Simulation summary

r²SCAN+rVV10 predicts that Re adatom on free-standing graphene with a divacancy (remark: this method missed its lab check) has an E_f at the lowest-energy site (μ_Re = bulk Re) of -0.43 eV, an energy of the penetration transition state referenced to bulk Re of 1.10 eV, an energy relative to an adatom on the pristine sheet at its deepest site of -8.23 eV and a ΔE_TS for passing through the sheet (ref. adatom on pristine sheet) of -6.69 eV.